DFT results

Ba2V3O9 in P21, Bi substituting for V (site 3 of 3), 1 in 6 | r2SCAN | total spin moment m_s of the cell 0.000 μ_B
zinc metasilicate in Ibam, orthorhombic, Ga-on-Si substitution, 1 in 12 | AM05 | total spin moment m_s of the cell 0.917 μ_B | maximum site-projected spin moment 0.216 μ_B
Cs3CoCl5 in I4/mcm, neutral Cl interstitial, 36-atom cell | r²SCAN+rVV10 | total spin moment m_s of the cell 13 μ_B | maximum site-projected spin moment 2.832 μ_B
La3AgSnS7 in P63, P substituting for S (site 2 of 3), 1 in 14 | LDA | total spin moment m_s of the cell 0.997 μ_B | maximum site-projected spin moment 0.630 μ_B